Relaxed structures from a DFT study of Mg on Si's site at the threading edge (a-type) dislocation in SiC (P63mc)

They can include metastable forms and reference structures, such as a clean host or a free molecule. Learned potentials proposed many of the starting structures, and made any amorphous part.

The defect in the dipole's cell (C240MgSi239), relaxed in r2SCAN:
480
Lattice="13.9724 -16.1839 0.0157 16.7774 16.1839 -0.0009 0 0 10.0766" pbc="T T T"
Si 3.015 -3.271 0.007
Si 8.907 -3.337 0.008
Si 11.853 -3.202 0.008
Si 9.949 -0.528 0.008
Si 12.96 -0.447 0.006
Si 16.016 -0.385 0.009
Si 23.34 -0.293 0.012
Si 4.05 2.113 0.01
Si 7.647 2.098 0.023
Si 10.846 2.241 0.004
Si 9.008 4.916 0.001
Si 13.582 7.728 0.016
Si 16.602 7.748 0.014
Si 15.137 10.379 0.029
Si 16.819 13.045 0.001
Si 13.75 13.075 -0.001
Si 4.815 -0.771 0.076
Si 7.12 -0.806 0.112
Si 19.16 -0.258 0.055
C 19.724 2.579 1.846
C 14.843 -13.963 1.899
C 10.429 -11.254 1.889
C 13.495 -11.275 1.897
C 16.626 -11.307 1.907
C 9.001 -8.599 1.882
C 12.039 -8.608 1.892
C 15.116 -8.588 1.9
C 18.231 -8.559 1.907
C 21.325 -8.533 1.91
C 7.486 -6.015 1.876
C 10.507 -5.969 1.887
C 13.531 -5.907 1.895
C 16.617 -5.843 1.899
C 19.758 -5.717 1.912
C 22.891 -5.742 1.907
C 5.963 -3.472 1.85
C 8.913 -3.375 1.883
C 3.03 -3.261 1.889
C 11.856 -3.229 1.896
C 14.888 -3.167 1.899
C 18.018 -3.056 1.903
C 24.614 -3.074 1.905
C 21.374 -2.907 1.895
C 7.313 -0.769 1.934
C 4.686 -0.675 1.927
C 10.04 -0.553 1.887
C 1.842 -0.488 1.876
C 12.975 -0.459 1.891
C 15.986 -0.393 1.897
C 26.524 -0.41 1.901
C 29.591 -0.441 1.899
C 23.417 -0.307 1.902
C 18.964 -0.145 1.887
C 4.101 2.105 1.897
C 7.495 2.055 1.904
C 10.768 2.207 1.895
C 13.878 2.297 1.885
C 25.492 2.304 1.881
C 28.514 2.251 1.892
C 16.852 2.397 1.866
C 22.597 2.481 1.853
C 5.815 4.821 1.893
C 8.97 4.886 1.901
C 12.094 4.967 1.886
C 15.155 5.039 1.88
C 24.197 5.023 1.875
C 18.156 5.104 1.866
C 21.183 5.128 1.876
C 22.728 7.642 1.876
C 10.455 7.677 1.889
C 13.541 7.687 1.913
C 16.627 7.71 1.905
C 19.66 7.69 1.872
C 21.205 10.214 1.875
C 18.182 10.332 1.881
C 12.054 10.388 1.89
C 15.14 10.404 1.92
C 16.827 13.04 1.886
C 13.764 13.07 1.888
Si 13.212 -14.859 2.527
Si 11.921 -12.162 2.525
Si 15.018 -12.182 2.524
Si 10.501 -9.494 2.524
Si 13.565 -9.495 2.526
Si 16.669 -9.49 2.526
Si 19.786 -9.505 2.526
Si 9.001 -6.864 2.523
Si 5.948 -6.824 2.521
Si 12.031 -6.841 2.525
Si 15.093 -6.787 2.525
Si 18.212 -6.709 2.528
Si 21.324 -6.673 2.531
Si 4.453 -4.251 2.515
Si 7.457 -4.299 2.515
Si 10.425 -4.219 2.522
Si 13.412 -4.122 2.524
Si 16.506 -4.037 2.525
Si 26.145 -4.011 2.534
Si 22.97 -3.919 2.536
Si 19.716 -3.842 2.538
Si 5.986 -1.77 2.511
Si 8.737 -1.633 2.521
Si 3.198 -1.501 2.534
Si 11.574 -1.443 2.521
Si 14.559 -1.377 2.515
Si 17.666 -1.267 2.505
Si 24.907 -1.306 2.538
Si 28.003 -1.346 2.532
Si 5.698 0.989 2.474
Si 9.276 1.166 2.506
Si 2.37 1.259 2.506
Si 12.434 1.32 2.514
Si 15.467 1.394 2.509
Si 26.928 1.358 2.527
Si 18.39 1.534 2.487
Si 23.938 1.451 2.529
Si 4.207 3.92 2.502
Si 7.416 3.896 2.501
Si 10.588 4.016 2.51
Si 13.678 4.097 2.513
Si 25.652 4.072 2.521
Si 16.693 4.169 2.508
Si 22.66 4.229 2.523
Si 19.673 4.294 2.519
Si 8.923 6.726 2.516
Si 12.02 6.771 2.52
Si 15.098 6.816 2.528
Si 18.138 6.84 2.518
Si 21.183 6.846 2.52
Si 24.235 6.761 2.521
Si 19.666 9.412 2.52
Si 10.481 9.495 2.519
Si 13.59 9.478 2.527
Si 16.643 9.47 2.523
Si 18.273 12.079 2.521
Si 15.265 12.16 2.521
Si 17.069 14.808 2.516
Si 21.805 -1.165 2.598
Si 21.121 1.784 2.62
C 5.964 -1.861 4.328
C 13.261 -14.862 4.426
C 11.944 -12.17 4.42
C 15.036 -12.185 4.424
C 10.51 -9.504 4.415
C 13.574 -9.502 4.421
C 16.674 -9.492 4.428
C 19.784 -9.518 4.434
C 9.005 -6.877 4.406
C 12.031 -6.854 4.416
C 5.947 -6.836 4.401
C 15.09 -6.794 4.425
C 18.214 -6.713 4.435
C 21.323 -6.681 4.438
C 4.449 -4.28 4.388
C 7.458 -4.331 4.391
C 10.422 -4.246 4.405
C 13.392 -4.138 4.419
C 16.49 -4.046 4.43
C 26.164 -4.014 4.437
C 22.971 -3.924 4.448
C 19.725 -3.824 4.445
C 8.761 -1.712 4.4
C 3.242 -1.522 4.409
C 11.528 -1.472 4.415
C 14.498 -1.407 4.412
C 28.062 -1.353 4.425
C 17.589 -1.319 4.396
C 24.979 -1.308 4.423
C 21.951 -1.234 4.404
C 5.648 1.063 4.417
C 9.25 1.165 4.423
C 2.409 1.265 4.416
C 12.38 1.305 4.42
C 26.979 1.348 4.419
C 15.408 1.379 4.414
C 23.991 1.426 4.409
C 18.313 1.557 4.399
C 21.15 1.643 4.383
C 4.209 3.928 4.411
C 7.402 3.866 4.415
C 10.566 3.997 4.414
C 13.655 4.076 4.414
C 25.669 4.059 4.415
C 16.677 4.155 4.407
C 22.675 4.205 4.399
C 19.672 4.25 4.397
C 8.907 6.708 4.418
C 11.997 6.751 4.397
C 15.092 6.803 4.417
C 18.147 6.818 4.382
C 21.186 6.829 4.396
C 24.241 6.753 4.405
C 19.667 9.4 4.399
C 10.478 9.489 4.424
C 13.593 9.472 4.423
C 16.657 9.465 4.406
C 18.293 12.072 4.402
C 15.292 12.167 4.403
C 17.124 14.799 4.411
Si 14.878 -13.969 5.047
Si 10.445 -11.262 5.045
Si 13.512 -11.283 5.044
Si 16.634 -11.314 5.041
Si 9.003 -8.606 5.043
Si 12.042 -8.618 5.044
Si 15.117 -8.596 5.044
Si 18.232 -8.574 5.047
Si 21.325 -8.553 5.049
Si 7.48 -6.035 5.042
Si 10.499 -5.986 5.044
Si 13.519 -5.919 5.044
Si 16.607 -5.856 5.047
Si 19.76 -5.74 5.048
Si 5.957 -3.521 5.046
Si 8.9 -3.431 5.049
Si 3.053 -3.279 5.036
Si 11.823 -3.246 5.043
Si 14.85 -3.182 5.045
Si 4.799 -0.696 5.003
Si 12.889 -0.467 5.049
Si 26.607 -0.419 5.047
Si 23.527 -0.319 5.035
Si 7.485 2.013 5.039
Si 4.104 2.116 5.023
Si 10.737 2.204 5.04
Si 28.556 2.242 5.048
Si 13.826 2.295 5.044
Si 25.533 2.293 5.049
Si 19.734 2.524 5.049
Si 22.617 2.46 5.038
Si 5.814 4.805 5.031
Si 8.959 4.862 5.028
Si 12.075 4.961 5.038
Si 15.137 5.041 5.044
Si 24.206 5.02 5.043
Si 18.153 5.098 5.043
Si 21.181 5.109 5.032
Si 22.723 7.631 5.04
Si 10.458 7.653 5.04
Si 16.631 7.7 5.043
Si 19.655 7.676 5.041
Si 21.199 10.198 5.04
Si 18.19 10.322 5.041
Si 12.075 10.374 5.045
Si 15.159 10.375 5.009
Si 16.862 13.032 5.04
Si 13.805 13.059 5.037
Si 22.905 -5.767 5.056
Si 17.993 -3.078 5.053
Si 24.656 -3.08 5.055
Si 21.406 -2.937 5.079
Si 7.28 -1.032 5.1
Si 9.959 -0.568 5.064
Si 1.922 -0.497 5.058
Si 29.662 -0.45 5.054
Si 15.846 -0.373 5.052
Si 18.616 -0.069 5.132
Si 16.789 2.415 5.054
Si 13.534 7.67 5.053
C 15.17 10.628 6.843
C 14.866 -13.963 6.942
C 13.503 -11.271 6.934
C 16.625 -11.306 6.936
C 10.441 -11.249 6.93
C 9.012 -8.582 6.923
C 12.042 -8.599 6.931
C 15.113 -8.587 6.937
C 18.225 -8.574 6.945
C 21.311 -8.546 6.948
C 7.49 -6.002 6.916
C 10.499 -5.951 6.925
C 13.522 -5.899 6.934
C 16.612 -5.848 6.943
C 19.747 -5.739 6.947
C 5.962 -3.498 6.907
C 8.875 -3.357 6.914
C 3.052 -3.274 6.906
C 11.818 -3.223 6.926
C 14.861 -3.166 6.934
C 18.001 -3.072 6.945
C 24.599 -3.065 6.95
C 5.14 -0.781 6.876
C 6.778 -0.809 6.888
C 9.804 -0.559 6.941
C 2.05 -0.496 6.94
C 12.867 -0.468 6.934
C 15.903 -0.409 6.93
C 26.603 -0.417 6.936
C 29.684 -0.444 6.942
C 18.936 -0.312 6.899
C 23.556 -0.337 6.912
C 4.107 2.119 6.927
C 7.577 2.087 6.937
C 10.781 2.213 6.936
C 28.543 2.249 6.936
C 13.87 2.293 6.934
C 25.522 2.3 6.933
C 16.859 2.369 6.933
C 22.633 2.541 6.896
C 19.745 2.566 6.903
C 5.823 4.798 6.932
C 8.98 4.896 6.923
C 12.084 4.95 6.93
C 15.157 5.04 6.927
C 18.17 5.099 6.917
C 24.211 5.051 6.92
C 21.187 5.167 6.898
C 13.398 7.615 6.867
C 10.418 7.683 6.933
C 16.756 7.671 6.852
C 19.685 7.712 6.913
C 22.74 7.667 6.914
C 21.208 10.225 6.912
C 18.197 10.345 6.918
C 12.048 10.391 6.936
C 13.78 13.087 6.925
C 16.875 13.069 6.923
C 22.872 -5.732 6.954
C 21.307 -2.869 6.968
Si 4.589 -2.49 7.547
Si 22.332 0.843 7.539
Si 21.196 3.478 7.548
Si 13.578 5.93 7.544
Si 16.646 5.997 7.546
Si 12.004 8.562 7.546
Si 18.152 8.583 7.545
Si 16.521 -13.108 7.57
Si 13.358 -13.048 7.568
Si 11.991 -10.369 7.565
Si 15.081 -10.389 7.565
Si 18.224 -10.43 7.567
Si 8.967 -10.315 7.564
Si 7.497 -7.715 7.562
Si 10.525 -7.705 7.564
Si 13.566 -7.691 7.564
Si 16.657 -7.672 7.566
Si 19.766 -7.613 7.568
Si 22.856 -7.593 7.571
Si 5.963 -5.182 7.563
Si 8.966 -5.1 7.567
Si 11.968 -5.007 7.563
Si 15.022 -4.966 7.564
Si 18.131 -4.89 7.566
Si 24.489 -4.872 7.571
Si 21.309 -4.779 7.574
Si 7.349 -2.548 7.569
Si 10.247 -2.335 7.564
Si 13.254 -2.257 7.562
Si 16.326 -2.2 7.564
Si 26.251 -2.188 7.574
Si 19.51 -2.079 7.56
Si 23.08 -2.082 7.569
Si 3.764 0.346 7.567
Si 8.089 0.337 7.587
Si 0.568 0.45 7.561
Si 11.224 0.448 7.57
Si 14.279 0.523 7.571
Si 25.161 0.538 7.569
Si 28.214 0.482 7.572
Si 17.265 0.619 7.587
Si 20.117 0.892 7.55
Si 5.836 2.929 7.569
Si 9.117 3.09 7.558
Si 12.261 3.185 7.561
Si 27.076 3.173 7.568
Si 15.306 3.277 7.566
Si 24.132 3.324 7.56
Si 18.254 3.387 7.561
Si 7.38 5.774 7.553
Si 10.509 5.859 7.552
Si 19.661 5.998 7.554
Si 22.718 5.956 7.559
Si 21.206 8.512 7.558
Mg 15.061 8.6 7.571
Si 19.738 11.162 7.558
Si 13.615 11.289 7.575
Si 16.736 11.296 7.565
Si 18.444 13.919 7.558
Si 15.392 13.967 7.558
C 8.954 -10.311 9.446
C 7.496 -7.699 9.442
C 5.967 -5.151 9.435
C 8.984 -5.082 9.449
C 4.53 -2.474 9.43
C 7.406 -2.506 9.434
C 3.574 0.373 9.436
C 8.291 0.376 9.442
C 20.406 0.889 9.431
C 22.038 0.854 9.429
C 15.359 3.278 9.447
C 24.097 3.324 9.432
C 18.293 3.39 9.425
C 21.2 3.526 9.414
C 13.619 5.934 9.45
C 16.653 5.989 9.44
C 19.665 6.012 9.434
C 22.72 5.972 9.436
C 21.202 8.524 9.439
C 18.142 8.603 9.441
C 19.722 11.17 9.446
C 18.383 13.921 9.448
C 14.438 -15.723 9.46
C 16.49 -13.098 9.473
C 13.318 -13.038 9.463
C 11.976 -10.361 9.457
C 15.069 -10.381 9.466
C 18.224 -10.428 9.474
C 10.525 -7.697 9.452
C 13.568 -7.679 9.461
C 16.662 -7.662 9.468
C 19.768 -7.596 9.475
C 22.865 -7.577 9.475
C 11.985 -4.99 9.458
C 15.041 -4.95 9.462
C 18.144 -4.872 9.468
C 24.472 -4.856 9.472
C 21.308 -4.769 9.478
C 10.301 -2.309 9.453
C 13.31 -2.24 9.459
C 16.383 -2.181 9.464
C 26.207 -2.183 9.47
C 19.57 -2.057 9.479
C 23.023 -2.083 9.472
C 11.345 0.471 9.451
C 14.389 0.531 9.457
C 25.028 0.549 9.463
C 28.125 0.489 9.463
C 17.443 0.609 9.452
C 5.84 2.89 9.467
C 9.153 3.109 9.466
C 12.313 3.205 9.457
C 27.035 3.184 9.453
C 7.383 5.78 9.461
C 10.524 5.874 9.458
C 12.01 8.604 9.455
C 13.615 11.298 9.462
C 16.691 11.281 9.456
C 15.337 13.972 9.451
C 15.089 8.638 9.631
Si 14.816 -13.961 10.087
Si 13.483 -11.264 10.084
Si 16.61 -11.301 10.087
Si 10.419 -11.239 10.082
Si 8.999 -8.573 10.081
Si 12.035 -8.591 10.082
Si 15.11 -8.579 10.084
Si 18.23 -8.569 10.085
Si 21.329 -8.537 10.088
Si 7.487 -5.979 10.081
Si 10.505 -5.942 10.082
Si 13.531 -5.887 10.082
Si 16.62 -5.837 10.081
Si 19.749 -5.739 10.087
Si 22.882 -5.736 10.083
Si 5.959 -3.435 10.065
Si 14.895 -3.148 10.082
Si 18.033 -3.051 10.079
Si 24.576 -3.056 10.084
Si 21.317 -2.906 10.067
Si 1.911 -0.494 10.07
Si 26.501 -0.406 10.088
Si 29.599 -0.441 10.089
Si 13.928 2.316 10.076
Si 25.464 2.315 10.078
Si 28.491 2.255 10.084
Si 16.922 2.39 10.067
Si 22.566 2.532 10.058
Si 19.812 2.57 10.056
Si 5.828 4.799 10.071
Si 12.13 5.002 10.072
Si 15.179 5.062 10.066
Si 18.175 5.13 10.066
Si 24.187 5.053 10.074
Si 21.183 5.194 10.079
Si 10.475 7.693 10.07
Si 19.649 7.728 10.072
Si 22.729 7.681 10.078
Si 21.204 10.244 10.078
Si 18.174 10.339 10.074
Si 12.047 10.395 10.072

The defect in the dipole's cell (C240MgSi239, charge -1, net moment 1 μB), relaxed in r2SCAN:
480
Lattice="13.9724 -16.1839 0.0157 16.7774 16.1839 -0.0009 0 0 10.0766" pbc="T T T"
Si 16.629 -5.831 0.011
Si 19.754 -5.742 0.016
Si 3.009 -3.271 0.006
Si 8.909 -3.331 0.009
Si 11.862 -3.196 0.009
Si 14.913 -3.138 0.008
Si 18.055 -3.046 0.016
Si 9.957 -0.524 0.007
Si 26.488 -0.409 0.014
Si 23.324 -0.296 0.025
Si 4.046 2.11 0.01
Si 7.652 2.097 0.022
Si 16.809 13.044 0
Si 4.809 -0.772 0.076
Si 7.117 -0.803 0.111
Si 19.178 -0.254 0.075
C 16.84 2.409 1.835
C 19.701 2.616 1.823
C 14.837 -13.966 1.901
C 10.421 -11.254 1.891
C 13.491 -11.275 1.9
C 16.625 -11.31 1.909
C 8.998 -8.594 1.884
C 12.037 -8.606 1.894
C 15.117 -8.586 1.904
C 18.234 -8.563 1.91
C 21.332 -8.542 1.912
C 7.485 -6.01 1.877
C 10.507 -5.963 1.888
C 13.534 -5.902 1.898
C 16.623 -5.838 1.907
C 22.899 -5.762 1.908
C 19.763 -5.727 1.919
C 5.96 -3.473 1.85
C 8.912 -3.367 1.885
C 3.023 -3.264 1.888
C 11.859 -3.224 1.897
C 14.898 -3.16 1.902
C 18.034 -3.05 1.912
C 24.61 -3.081 1.909
C 21.388 -2.949 1.906
C 7.302 -0.764 1.936
C 4.678 -0.681 1.926
C 1.833 -0.493 1.876
C 10.039 -0.547 1.887
C 12.98 -0.455 1.889
C 15.991 -0.378 1.884
C 26.514 -0.416 1.904
C 29.582 -0.445 1.9
C 23.394 -0.319 1.917
C 19.003 -0.123 1.921
C 4.1 2.099 1.897
C 7.503 2.057 1.904
C 10.776 2.213 1.891
C 28.503 2.249 1.895
C 13.879 2.302 1.875
C 25.473 2.299 1.886
C 22.585 2.494 1.854
C 5.817 4.815 1.895
C 8.976 4.885 1.901
C 12.1 4.975 1.887
C 15.152 5.041 1.873
C 24.191 5.03 1.876
C 18.141 5.124 1.866
C 21.176 5.14 1.877
C 22.723 7.65 1.877
C 10.468 7.67 1.892
C 13.56 7.7 1.884
C 16.605 7.725 1.878
C 19.648 7.696 1.877
C 21.2 10.217 1.874
C 18.176 10.333 1.882
C 12.054 10.386 1.889
C 15.135 10.38 1.885
C 16.816 13.032 1.887
C 13.761 13.062 1.889
Si 13.2 -14.86 2.529
Si 11.913 -12.163 2.527
Si 15.013 -12.182 2.525
Si 10.497 -9.493 2.526
Si 13.565 -9.492 2.528
Si 16.67 -9.489 2.529
Si 19.788 -9.508 2.528
Si 9.003 -6.859 2.524
Si 5.948 -6.82 2.522
Si 12.034 -6.835 2.526
Si 15.1 -6.778 2.529
Si 18.216 -6.707 2.533
Si 21.325 -6.68 2.536
Si 7.458 -4.295 2.516
Si 4.451 -4.25 2.515
Si 10.429 -4.211 2.523
Si 13.424 -4.111 2.527
Si 16.523 -4.017 2.537
Si 26.136 -4.008 2.536
Si 5.981 -1.772 2.511
Si 8.735 -1.622 2.521
Si 3.191 -1.502 2.534
Si 11.584 -1.436 2.522
Si 14.582 -1.365 2.526
Si 24.888 -1.307 2.547
Si 27.99 -1.347 2.534
Si 17.677 -1.236 2.534
Si 5.708 0.979 2.472
Si 9.291 1.175 2.505
Si 2.364 1.256 2.506
Si 12.448 1.32 2.511
Si 15.48 1.396 2.506
Si 23.905 1.445 2.54
Si 26.908 1.355 2.531
Si 18.377 1.562 2.506
Si 4.207 3.916 2.502
Si 7.42 3.894 2.501
Si 10.594 4.016 2.509
Si 13.683 4.088 2.508
Si 25.639 4.069 2.524
Si 16.691 4.158 2.505
Si 22.652 4.235 2.528
Si 19.657 4.307 2.524
Si 8.928 6.721 2.517
Si 12.035 6.775 2.515
Si 15.098 6.809 2.513
Si 18.12 6.848 2.516
Si 21.178 6.849 2.522
Si 24.231 6.764 2.522
Si 19.664 9.416 2.52
Si 10.481 9.489 2.52
Si 13.585 9.483 2.517
Si 16.637 9.474 2.518
Si 15.254 12.149 2.519
Si 18.267 12.08 2.521
Si 17.057 14.806 2.517
Si 22.971 -3.944 2.551
Si 19.72 -3.845 2.552
Si 21.086 1.857 2.635
Si 21.841 -1.253 2.66
C 5.961 -1.859 4.328
C 18.282 1.607 4.33
C 13.25 -14.865 4.428
C 11.936 -12.171 4.423
C 15.032 -12.186 4.426
C 10.505 -9.503 4.417
C 13.574 -9.499 4.424
C 16.676 -9.493 4.431
C 19.791 -9.522 4.437
C 9.005 -6.871 4.407
C 5.945 -6.829 4.402
C 12.033 -6.849 4.418
C 15.097 -6.786 4.429
C 18.22 -6.714 4.44
C 21.329 -6.691 4.443
C 4.445 -4.276 4.388
C 7.458 -4.325 4.392
C 10.424 -4.239 4.406
C 13.4 -4.128 4.422
C 16.505 -4.027 4.439
C 26.161 -4.016 4.436
C 8.761 -1.701 4.401
C 3.235 -1.523 4.409
C 11.537 -1.464 4.416
C 14.521 -1.383 4.419
C 28.047 -1.357 4.428
C 17.513 -1.316 4.381
C 24.947 -1.31 4.431
C 21.846 -1.242 4.438
C 5.647 1.058 4.415
C 9.259 1.174 4.422
C 2.401 1.26 4.417
C 12.383 1.309 4.415
C 26.96 1.344 4.423
C 15.403 1.38 4.402
C 23.955 1.418 4.416
C 21.104 1.675 4.375
C 4.21 3.925 4.412
C 7.409 3.867 4.415
C 10.577 4.005 4.413
C 13.657 4.076 4.408
C 25.656 4.057 4.418
C 16.66 4.169 4.4
C 22.665 4.215 4.403
C 19.651 4.289 4.4
C 8.922 6.706 4.42
C 12.031 6.764 4.414
C 15.09 6.809 4.407
C 18.117 6.845 4.399
C 21.176 6.841 4.399
C 24.236 6.759 4.407
C 19.663 9.407 4.398
C 10.489 9.472 4.423
C 13.594 9.478 4.414
C 16.644 9.47 4.405
C 15.281 12.141 4.411
C 18.286 12.072 4.401
C 17.11 14.791 4.413
C 22.987 -3.971 4.458
C 19.741 -3.83 4.456
Mg 19.682 -0.172 4.776
Si 14.869 -13.971 5.048
Si 10.434 -11.264 5.047
Si 13.506 -11.282 5.046
Si 16.632 -11.313 5.042
Si 8.999 -8.603 5.044
Si 12.04 -8.614 5.046
Si 15.119 -8.59 5.047
Si 18.236 -8.57 5.049
Si 7.481 -6.03 5.042
Si 10.502 -5.979 5.045
Si 13.525 -5.909 5.046
Si 5.956 -3.518 5.046
Si 8.903 -3.422 5.049
Si 3.048 -3.279 5.035
Si 11.832 -3.238 5.043
Si 14.864 -3.157 5.045
Si 4.794 -0.696 5.001
Si 12.922 -0.469 5.044
Si 15.963 -0.383 5.034
Si 26.579 -0.426 5.05
Si 23.453 -0.344 5.034
Si 7.5 2.015 5.039
Si 4.102 2.113 5.023
Si 10.756 2.205 5.036
Si 28.539 2.238 5.049
Si 13.849 2.28 5.033
Si 16.82 2.386 5.022
Si 19.666 2.529 5.025
Si 22.574 2.459 5.033
Si 5.818 4.804 5.032
Si 8.97 4.862 5.027
Si 12.094 4.958 5.03
Si 15.14 5.031 5.03
Si 24.193 5.021 5.044
Si 18.133 5.103 5.034
Si 21.167 5.112 5.032
Si 22.716 7.636 5.04
Si 10.473 7.653 5.034
Si 13.562 7.691 5.034
Si 16.607 7.714 5.034
Si 19.646 7.682 5.035
Si 21.197 10.201 5.039
Si 18.186 10.324 5.035
Si 12.068 10.378 5.038
Si 15.15 10.372 5.036
Si 16.849 13.023 5.037
Si 13.796 13.056 5.037
Si 21.333 -8.552 5.05
Si 16.619 -5.84 5.054
Si 22.914 -5.78 5.059
Si 19.764 -5.73 5.054
Si 24.641 -3.087 5.058
Si 18.017 -3.015 5.077
Si 21.436 -2.954 5.079
Si 7.278 -1.025 5.099
Si 9.972 -0.564 5.063
Si 1.911 -0.502 5.057
Si 29.647 -0.454 5.055
Si 25.502 2.283 5.051
C 14.859 -13.967 6.943
C 13.499 -11.272 6.936
C 16.624 -11.308 6.938
C 10.434 -11.25 6.932
C 9.005 -8.579 6.924
C 12.039 -8.597 6.933
C 15.116 -8.586 6.94
C 18.235 -8.577 6.948
C 21.334 -8.552 6.95
C 7.486 -5.998 6.917
C 10.498 -5.946 6.926
C 13.525 -5.897 6.937
C 16.618 -5.849 6.948
C 5.955 -3.498 6.907
C 8.875 -3.35 6.915
C 3.041 -3.277 6.905
C 11.822 -3.217 6.928
C 14.868 -3.163 6.937
C 5.134 -0.783 6.876
C 6.776 -0.808 6.888
C 2.032 -0.508 6.939
C 9.813 -0.549 6.94
C 12.881 -0.464 6.931
C 29.672 -0.451 6.943
C 15.925 -0.413 6.921
C 18.967 -0.368 6.946
C 26.59 -0.422 6.94
C 23.539 -0.343 6.917
C 4.103 2.114 6.926
C 7.585 2.088 6.936
C 10.797 2.227 6.932
C 28.533 2.246 6.938
C 13.876 2.292 6.923
C 16.871 2.348 6.912
C 25.509 2.297 6.936
C 22.622 2.543 6.894
C 19.735 2.563 6.895
C 5.828 4.795 6.933
C 8.994 4.898 6.923
C 12.109 4.982 6.923
C 15.162 5.032 6.917
C 18.153 5.118 6.911
C 24.203 5.055 6.922
C 21.177 5.171 6.899
C 10.471 7.677 6.93
C 13.566 7.704 6.924
C 16.611 7.728 6.917
C 19.645 7.711 6.911
C 22.722 7.67 6.915
C 21.197 10.224 6.912
C 18.182 10.34 6.915
C 12.055 10.394 6.932
C 15.145 10.386 6.923
C 16.846 13.034 6.92
C 13.778 13.066 6.926
C 19.757 -5.745 6.953
C 22.886 -5.749 6.959
C 18.01 -3.079 6.964
C 24.601 -3.069 6.954
C 21.33 -2.894 6.976
Si 4.581 -2.491 7.546
Si 17.378 0.541 7.519
Si 22.311 0.844 7.544
Si 15.333 3.244 7.546
Si 18.245 3.374 7.544
Si 21.179 3.469 7.54
Si 16.516 -13.11 7.57
Si 13.348 -13.05 7.569
Si 11.985 -10.369 7.566
Si 15.078 -10.388 7.567
Si 18.227 -10.43 7.569
Si 8.959 -10.315 7.565
Si 7.487 -7.714 7.563
Si 10.521 -7.702 7.565
Si 13.567 -7.687 7.566
Si 16.662 -7.667 7.569
Si 19.778 -7.609 7.57
Si 5.958 -5.182 7.563
Si 8.965 -5.096 7.568
Si 11.972 -5.001 7.564
Si 15.029 -4.958 7.566
Si 18.139 -4.881 7.571
Si 24.488 -4.869 7.571
Si 21.318 -4.775 7.577
Si 7.346 -2.546 7.569
Si 10.254 -2.329 7.564
Si 13.269 -2.252 7.561
Si 16.346 -2.19 7.56
Si 26.25 -2.195 7.57
Si 23.066 -2.089 7.574
Si 19.503 -2.032 7.583
Si 3.755 0.341 7.566
Si 8.096 0.336 7.585
Si 0.555 0.445 7.561
Si 11.248 0.45 7.566
Si 14.323 0.51 7.555
Si 25.139 0.529 7.568
Si 28.198 0.476 7.571
Si 20.091 0.86 7.556
Si 5.839 2.926 7.569
Si 9.13 3.09 7.557
Si 12.287 3.188 7.554
Si 27.061 3.169 7.568
Si 24.116 3.321 7.558
Si 7.389 5.772 7.554
Si 10.523 5.857 7.553
Si 13.617 5.913 7.552
Si 16.639 5.971 7.552
Si 19.652 5.99 7.554
Si 22.707 5.953 7.56
Si 21.186 8.51 7.558
Si 8.907 8.59 7.558
Si 12.021 8.594 7.555
Si 15.096 8.613 7.554
Si 18.14 8.593 7.554
Si 19.728 11.16 7.556
Si 13.632 11.286 7.555
Si 16.702 11.264 7.555
Si 18.422 13.902 7.555
Si 15.377 13.959 7.554
C 8.95 -10.307 9.447
C 7.491 -7.695 9.443
C 5.962 -5.15 9.435
C 8.982 -5.078 9.45
C 4.524 -2.477 9.429
C 7.403 -2.504 9.435
C 3.565 0.368 9.435
C 8.29 0.375 9.442
C 11.35 0.475 9.449
C 14.4 0.533 9.447
C 17.464 0.609 9.436
C 22.041 0.859 9.438
C 15.363 3.277 9.428
C 24.091 3.327 9.432
C 18.291 3.397 9.411
C 21.199 3.534 9.406
C 13.625 5.931 9.446
C 16.65 5.985 9.436
C 19.659 6.016 9.434
C 22.716 5.978 9.437
C 21.193 8.526 9.44
C 15.093 8.623 9.447
C 18.136 8.605 9.442
C 19.714 11.168 9.445
C 16.685 11.275 9.449
C 18.372 13.915 9.447
C 15.33 13.968 9.45
C 14.43 -15.726 9.461
C 16.486 -13.101 9.473
C 13.312 -13.04 9.464
C 11.972 -10.361 9.459
C 15.068 -10.382 9.469
C 18.225 -10.433 9.476
C 10.523 -7.694 9.453
C 13.568 -7.678 9.464
C 16.665 -7.663 9.472
C 19.776 -7.604 9.478
C 22.877 -7.589 9.477
C 11.987 -4.986 9.459
C 15.046 -4.949 9.466
C 18.153 -4.877 9.476
C 24.474 -4.861 9.473
C 21.316 -4.784 9.484
C 10.303 -2.306 9.453
C 13.317 -2.238 9.459
C 16.398 -2.182 9.466
C 26.204 -2.188 9.471
C 19.596 -2.077 9.514
C 23.02 -2.089 9.481
C 25.019 0.544 9.468
C 28.117 0.486 9.465
C 20.42 0.902 9.452
C 5.84 2.885 9.467
C 9.158 3.107 9.464
C 12.32 3.21 9.451
C 27.026 3.182 9.456
C 7.388 5.773 9.462
C 10.53 5.87 9.457
C 12.017 8.605 9.453
C 13.614 11.295 9.452
Si 16.932 2.371 10.047
Si 19.81 2.574 10.05
Si 14.808 -13.962 10.087
Si 13.478 -11.264 10.086
Si 16.608 -11.302 10.088
Si 10.412 -11.24 10.084
Si 8.996 -8.571 10.082
Si 12.034 -8.588 10.084
Si 15.112 -8.577 10.086
Si 18.233 -8.57 10.088
Si 21.332 -8.543 10.089
Si 7.486 -5.976 10.082
Si 10.507 -5.937 10.083
Si 13.538 -5.881 10.084
Si 22.881 -5.742 10.086
Si 5.956 -3.434 10.065
Si 24.567 -3.054 10.087
Si 21.31 -2.916 10.081
Si 1.902 -0.497 10.069
Si 12.978 -0.444 10.081
Si 16.044 -0.376 10.076
Si 29.588 -0.442 10.089
Si 10.857 2.24 10.077
Si 13.943 2.308 10.066
Si 25.45 2.31 10.081
Si 28.48 2.253 10.086
Si 22.557 2.536 10.06
Si 5.828 4.795 10.072
Si 9.01 4.911 10.077
Si 12.131 4.993 10.071
Si 15.184 5.041 10.065
Si 18.177 5.118 10.066
Si 24.182 5.053 10.076
Si 21.18 5.191 10.08
Si 10.476 7.685 10.073
Si 13.569 7.711 10.071
Si 16.615 7.729 10.072
Si 19.648 7.723 10.077
Si 22.726 7.682 10.079
Si 21.201 10.244 10.078
Si 18.171 10.343 10.076
Si 12.043 10.404 10.073
Si 15.133 10.392 10.074
Si 13.742 13.077 10.074
